- LiMgAs (F-43m), neutral Li-on-Mg antisite, 48-atom cell: SCAN calculated maximum bandgap in the neighbourhood of the Fermi energy 1.773 eV, calculated energy separation between the highest filled and lowest empty states 0.000 eV
- hafnium titanium vanadium oxide Hf2TiVO8 (#6), neutral missing O atom (Va(O)) (site 6 of 8), calculated in a cell of 24 atoms: PBEsol0 (remark: doubtful) calculated maximum bandgap in the neighbourhood of the Fermi energy 2.044 eV